Computed values

| Formula | Space group | Case | Theory | Remark | Isotropic hyperfine constant a(²⁹Si) [MHz] | Anisotropic HF interaction constant b for ²⁹Si (defined by A∥ = a + 2b) [MHz] |
|---|---|---|---|---|---|---|
| diamond cubic Si | Fd-3m | N on Si's site, charge 0, spin 1/2, about C3v symmetry, nucleus: Si with 4 Si at 2.35 Å, 3.73 Å from the atom with the most spin, mean of 3 alike | r²SCAN on HSE06 geometries | the isotropic part lacks core polarization | -33.7 | -3.96 |